First-principles data

With DFT-r2SCAN, we obtain for a Ga atom (bonded to 5 O; 3.28 Å from the defect) at an O vacancy holding two H (charge 0; as two H on metals; the missing O was bonded to 2 In and 1 Ga; nearest metals In at 2.0 Å, Ga at 2.0 Å, In at 2.9 Å, Ga at 3.6 Å and Ga at 3.9 Å) in amorphous InGaZnO4 (remark: such values missed their lab check; a learned potential made the glass; includes a lasting rearrangement of the glass) a ⁷¹Ga quadrupolar coupling constant C_Q of 13.2 MHz and an electric field gradient asymmetry parameter of 0.22.